Calculated properties

crystal, case, theory, remark, result
a-InGaZnO4 obtained at a quenching rate of 3 K ps⁻¹, "O atom (neighbours Ga at 1.95 Å (which has 4 O), In at 2.16 Å (5 O), In at 2.25 Å (5 O), In at 2.34 Å (6 O)), defect-free, quenched sample 7, 1 eV broadening, energy scale calibrated to ZnO's measured peak", r2SCAN with a full core hole, not checked against measurements; a learned potential made the glass, O K-edge XAS peak cross-section (1st of 2 peaks) 1.57 Mb; cross section at the 2nd of 2 maxima in the O K-edge NEXAFS 0.66 Mb
amorphous oxide of In and Zn in the atomic ratio 1:3, "O atom (neighbours Zn at 2.01 Å (which has 4 O), Zn at 2.02 Å (4 O), In at 2.17 Å (5 O), In at 2.36 Å (5 O); 2.58 Å from the defect) at an O vacancy (charge +2; the missing O was bonded to 2 In and 2 Zn; nearest metals In at 2.4 Å, In at 2.5 Å, Zn at 2.5 Å, Zn at 2.9 Å and Zn at 2.9 Å), 1 eV broadening, energy scale calibrated to ZnO's measured peak", r2SCAN with half a core hole, not checked against measurements; a learned potential made the glass, "O K-edge XAS peak cross-section (1st of 3 peaks) 1.15 Mb; cross section at the 2nd of 3 maxima in the O K-edge NEXAFS 1.14 Mb; O K-edge XAS peak height (absolute cross section, 3rd of 3 peaks) 0.45 Mb"
amorphous In-Ga-Zn-O (In:Ga:Zn = 1:1:2), "O atom (neighbours Zn at 1.89 Å (which has 4 O), In at 2.12 Å (6 O), In at 2.13 Å (6 O)), defect-free, quenched sample 8, 1 eV broadening, energy scale calibrated to ZnO's measured peak", r2SCAN with a full core hole, not checked against measurements; a learned potential made the glass, "O K-edge XAS peak cross-section (1st of 3 peaks) 0.73 Mb; cross section at the 2nd of 3 maxima in the O K-edge NEXAFS 0.79 Mb; O K-edge XAS peak height (absolute cross section, 3rd of 3 peaks) 0.48 Mb"
amorphous In-Ga oxide (In:Ga = 1:2), "O atom (neighbours Ga at 1.84 Å (which has 4 O), Ga at 1.92 Å (5 O), Ga at 1.98 Å (6 O)), defect-free, quenched sample 4, 1 eV broadening, energy scale calibrated to ZnO's measured peak", r2SCAN with a full core hole, not checked against measurements; a learned potential made the glass, "O K-edge XAS peak cross-section (1st of 3 peaks) 1.28 Mb; cross section at the 2nd of 3 maxima in the O K-edge NEXAFS 0.68 Mb; O K-edge XAS peak height (absolute cross section, 3rd of 3 peaks) 0.44 Mb"
amorphous In-Ga-Zn-O (In:Ga:Zn = 5:1:6), "O atom (neighbours Ga at 1.90 Å (which has 4 O), Zn at 2.07 Å (4 O), Zn at 2.19 Å (4 O), In at 2.28 Å (5 O)), defect-free, quenched sample 5, 1 eV broadening, energy scale calibrated to ZnO's measured peak", r2SCAN with half a core hole, not checked against measurements; a learned potential made the glass, absorption cross-section at the only O K-edge peak 1.32 Mb
amorphous oxide of Ga and Zn in the atomic ratio 2:1, "O atom (neighbours Ga at 1.89 Å (which has 4 O), Zn at 1.91 Å (3 O), Ga at 2.03 Å (3 O); 2.69 Å from the defect) at an O vacancy (charge 0; the missing O was bonded to 2 Ga and 1 Zn; nearest metals Ga at 1.5 Å, Ga at 1.7 Å, Zn at 2.6 Å, Zn at 3.2 Å and Ga at 3.6 Å), 1 eV broadening, energy scale calibrated to ZnO's measured peak", r2SCAN with a full core hole, not checked against measurements; a learned potential made the glass, "O K-edge XAS peak cross-section (1st of 3 peaks) 1.53 Mb; cross section at the 2nd of 3 maxima in the O K-edge NEXAFS 0.81 Mb; O K-edge XAS peak height (absolute cross section, 3rd of 3 peaks) 0.46 Mb"
amorphous oxide of In and Zn in the atomic ratio 2:1, "O atom (neighbours Zn at 1.91 Å (which has 4 O), Zn at 1.94 Å (4 O), In at 2.13 Å (6 O)), defect-free, quenched sample 3, rearranged to a lower form, 1 eV broadening, energy scale calibrated to ZnO's measured peak", r2SCAN with half a core hole, not checked against measurements; a learned potential made the glass, O K-edge XAS peak cross-section (1st of 2 peaks) 1.21 Mb; cross section at the 2nd of 2 maxima in the O K-edge NEXAFS 0.91 Mb
amorphous In-Ga-Zn oxide (In:Ga:Zn = 2:3:1), "O atom (of a hydroxyl; neighbours Ga at 1.91 Å (which has 5 O), In at 2.37 Å (6 O); H at 0.974 Å; 0.97 Å from the defect) at interstitial H (charge +1; as a hydroxyl; nearest metals Ga at 2.3 Å, Ga at 2.6 Å, In at 2.6 Å, In at 3.0 Å and Ga at 3.0 Å), 1 eV broadening, energy scale calibrated to ZnO's measured peak", LAK with a full core hole on r2SCAN geometries, not checked against measurements; a learned potential made the glass, O K-edge XAS peak cross-section (1st of 2 peaks) 1.23 Mb; cross section at the 2nd of 2 maxima in the O K-edge NEXAFS 0.95 Mb
amorphous In-Ga-Zn-O (In:Ga:Zn = 3:2:1), "O atom (of a hydroxyl; neighbours Ga at 2.05 Å (which has 6 O), In at 2.26 Å (5 O), In at 2.54 Å (5 O); H at 0.984 Å; 0.98 Å from the defect) at interstitial H (charge +1; as a hydroxyl; nearest metals Ga at 2.4 Å, In at 2.6 Å, Zn at 2.6 Å, Ga at 2.8 Å and In at 3.1 Å), 1 eV broadening, energy scale calibrated to ZnO's measured peak", r2SCAN with a full core hole, not checked against measurements; a learned potential made the glass, "O K-edge XAS peak cross-section (1st of 3 peaks) 1.08 Mb; cross section at the 2nd of 3 maxima in the O K-edge NEXAFS 1.06 Mb; O K-edge XAS peak height (absolute cross section, 3rd of 3 peaks) 0.98 Mb"
amorphous In-Ga oxide (In:Ga = 1:1), "O atom (neighbours Ga at 1.86 Å (which has 5 O), In at 2.07 Å (4 O), In at 2.16 Å (5 O); 2.78 Å from the defect) at an O vacancy (charge 0; the missing O was bonded to 3 In and 1 Ga; nearest metals Ga at 1.6 Å, In at 2.1 Å, In at 2.3 Å, In at 2.6 Å and In at 3.2 Å), 1 eV broadening, energy scale calibrated to ZnO's measured peak", r2SCAN with a full core hole, not checked against measurements; a learned potential made the glass, O K-edge XAS peak cross-section (1st of 2 peaks) 0.87 Mb; cross section at the 2nd of 2 maxima in the O K-edge NEXAFS 0.89 Mb
amorphous In-Ga-Zn-O (In:Ga:Zn = 2:1:2), "O atom (of a hydroxyl; neighbours Ga at 1.98 Å (which has 4 O), In at 2.24 Å (5 O), In at 2.31 Å (6 O); H at 1.031 Å; 1.03 Å from the defect) at interstitial H (charge +1; as a hydroxyl; nearest metals In at 2.6 Å, In at 2.7 Å, Ga at 2.7 Å, In at 2.8 Å and In at 3.0 Å), 1 eV broadening, energy scale calibrated to ZnO's measured peak", r2SCAN with half a core hole, not checked against measurements; a learned potential made the glass, "O K-edge XAS peak cross-section (1st of 4 peaks) 0.95 Mb; cross section at the 2nd of 4 maxima in the O K-edge NEXAFS 0.57 Mb; O K-edge XAS peak height (absolute cross section, 3rd of 4 peaks) 1.08 Mb; σ_peak (O K-edge, peak 4 of 4) 1.23 Mb"
amorphous oxide of Ga and Zn in the atomic ratio 1:5, "O atom (neighbours Ga at 1.85 Å (which has 4 O), Zn at 1.91 Å (4 O), Zn at 1.98 Å (4 O), Zn at 2.40 Å (4 O)), defect-free, quenched sample 5, 1 eV broadening, energy scale calibrated to ZnO's measured peak", r2SCAN with half a core hole, not checked against measurements; a learned potential made the glass, "O K-edge XAS peak cross-section (1st of 4 peaks) 1.13 Mb; cross section at the 2nd of 4 maxima in the O K-edge NEXAFS 0.93 Mb; O K-edge XAS peak height (absolute cross section, 3rd of 4 peaks) 0.70 Mb; σ_peak (O K-edge, peak 4 of 4) 0.49 Mb"